First-principles data

compound, case, functional, remark, result
Ni(acac) adsorbed on Al/Ni-terminated NiAl(110), acac: acetylacetonate, optB88-vdW//rev-vdW-DF2, the same calculation in rev-vdW-DF2 missed its lab check, "formation energy (reference phases: Ni(s), CH4(g), H2O(g), H2(g)) 4.41 eV"
gas-phase dissociative electron attachment e⁻ + tBuNH2 → tBu + NH2⁻, parent molecule: tert-butylamine, CCSD(T)//ωB97X-D3(BJ), not checked against measurements, thermodynamic threshold (T = 0 K) 2.90 eV